Crystal; Space group; System; Theory; Result
HfVSe4; -; sheet; HSE; largest spin moment on one atom 1.624 μB
TaNb5As3P3; Cm; +3.6% shear strain between [010] and [001]; RPBE; density of states within about 0.4 eV of the Fermi level 0.285 states/eV per atom